Computed values

[DFT (LDA)] CsCl-type MgLi: DOS near EF (about ±0.2 eV) = 0.403 states/eV per atom, mean magnitude of the group velocity on the Fermi surface = 9.232 10⁵ m/s
[DFT-PBEsol] TiCrC2 (R-3m), +0.8% biaxial strain parallel to (0001): DOS near EF (about ±0.2 eV) = 0.517 states/eV per atom, mean magnitude of the group velocity on the Fermi surface = 2.762 10⁵ m/s, energy difference ΔE with respect to the unstrained lattice = 2.240 meV/atom, average in-plane stress (tensile positive) = 4.915 GPa
[DFT-PBE] Ga4N (P-43m), on the lattice of Fe4N: DOS near EF (about ±0.2 eV) = 0.430 states/eV per atom
[DFT-PBE] NiGa2S2Se2 (C2): DOS near EF (about ±0.2 eV) = 0.361 states/eV per atom, spin polarization P close to the Fermi level = -74.56 %, largest local magnetic moment (spin contribution) = 1.132 Bohr magnetons
[DFT-PBEsol] L12 AgPt3: DOS near EF (about ±0.2 eV) = 0.886 states/eV per atom, GH = 71.39 GPa, modulus of elasticity (Hill average) = 194.7 GPa, C11 = 299.2 GPa, C12 = 206.9 GPa, C44 = 95.69 GPa
[DFT-PBE] BaZn (Pm-3m): DOS near EF (about ±0.2 eV) = 0.775 states/eV per atom, mean magnitude of the group velocity on the Fermi surface = 5.988 10⁵ m/s, GH = 15.71 GPa, modulus of elasticity (Hill average) = 37.54 GPa, C11 = 40.01 GPa, C12 = 10.75 GPa
[DFT-PBEsol] RuMoN2 (R-3m), pressurized to 4 GPa: DOS near EF (about ±0.2 eV) = 0.662 states/eV per atom, mean magnitude of the group velocity on the Fermi surface = 4.814 10⁵ m/s
[DFT-PBE] MnFeNi6 (P4/mmm), uniaxial [001] strain of +2.4%: DOS near EF (about ±0.2 eV) = 0.735 states/eV per atom, spin polarization P close to the Fermi level = -43.16 %, largest local magnetic moment (spin contribution) = 3.348 Bohr magnetons, energy difference ΔE with respect to the unstrained lattice = 3.300 meV/atom, uniaxial stress σ (positive in tension) = 3.978 GPa
[DFT-PBEsol] Ti3VSi4 (Pmmm): DOS near EF (about ±0.2 eV) = 0.620 states/eV per atom
[DFT-PBEsol] AuGaSe2 (P3m1): DOS near EF (about ±0.2 eV) = 0.301 states/eV per atom
[LAK] Y2PdInGe4 (P4/mmm): DOS near EF (about ±0.2 eV) = 0.418 states/eV per atom
[DFT-r2SCAN] RhCu (P-6m2), using the NiCu cell parameters: DOS near EF (about ±0.2 eV) = 1.158 states/eV per atom, mean magnitude of the group velocity on the Fermi surface = 3.213 10⁵ m/s
[DFT-PBE] Pt (Fm-3m): DOS near EF (about ±0.2 eV) = 1.883 states/eV per atom, mean magnitude of the group velocity on the Fermi surface = 4.055 10⁵ m/s, GH = 56.36 GPa, modulus of elasticity (Hill average) = 157.3 GPa, C11 = 310.7 GPa, C12 = 221.3 GPa; vs experimental value: shear modulus = 61 GPa (polycrystal, 291 K, pure, cast), Young's modulus = 165 GPa (fcc, 298 K, annealed), C11 = 347 GPa (fcc), C12 = 251 GPa (fcc)
[GFN1-xTB (tight binding)] WS3 (Imma), -1% biaxial strain in the (010) plane: DOS near EF (about ±0.2 eV) = 0.428 states/eV per atom, energy difference ΔE with respect to the unstrained lattice = 2.051 meV/atom, average in-plane stress (tensile positive) = -2.018 GPa
[DFT-r2SCAN] tantalum monocarbide (TaC) (P63/mmc): DOS near EF (about ±0.2 eV) = 0.426 states/eV per atom
[DFT (LDA)] TiBi2AlO6 (R-3), +1.2% biaxial strain parallel to (0001): DOS near EF (about ±0.2 eV) = 0.282 states/eV per atom
[PW91] WMo2 (Fmmm), -0.75% biaxial strain parallel to (001): DOS near EF (about ±0.2 eV) = 0.553 states/eV per atom, mean magnitude of the group velocity on the Fermi surface = 7.638 10⁵ m/s
[PW91] molybdenum (Mo) (remark: doubtful): DOS near EF (about ±0.2 eV) = 0.645 states/eV per atom
[DFT-PBE] AgGaSSe, sheet: DOS near EF (about ±0.2 eV) = 0.686 states/eV per atom
[DFT-PBE] Fe7Co (Im-3m), uniaxial [110] strain of -2%: DOS near EF (about ±0.2 eV) = 0.756 states/eV per atom, spin polarization P close to the Fermi level = 25.21 %, largest local magnetic moment (spin contribution) = 2.440 Bohr magnetons, energy difference ΔE with respect to the unstrained lattice = 3.578 meV/atom, uniaxial stress σ (positive in tension) = -4.682 GPa
[PW91] AlVC2 (P3m1): DOS near EF (about ±0.2 eV) = 0.212 states/eV per atom
[SCAN] Hf3CoRu2B3 (Amm2), +2% biaxial strain parallel to (100) (remark: doubtful: the average over energy may be far from the value at the Fermi level itself, and can even change the other way): DOS near EF (about ±0.2 eV) = 0.212 states/eV per atom
[DFT-r2SCAN] WRu2 (Fd-3m), using the TaRu2 cell parameters: DOS near EF (about ±0.2 eV) = 1.316 states/eV per atom
[PBE+D3(BJ)] CdI2-type nickel ditelluride, +1% biaxial strain parallel to (0001): DOS near EF (about ±0.2 eV) = 0.524 states/eV per atom, mean magnitude of the group velocity on the Fermi surface = 6.157 10⁵ m/s, energy difference ΔE with respect to the unstrained lattice = 1.970 meV/atom, average in-plane stress (tensile positive) = 1.360 GPa